First-principles data

| compound | symmetry | case | method | result |
|---|---|---|---|---|
| Pb3P2O8 | C2 | - | HSE06 hybrid DFT | computed smallest direct gap 5.074 eV |
| cubic BaTiO3 | Pm-3m | +2% uniaxial strain along [001], other dimensions held | PET-MAD-S 1.6+D3(BJ) (machine-learned potential) | energy relative to the unstrained cell 4.565 meV/atom; uniaxial stress, positive in tension 5.638 GPa |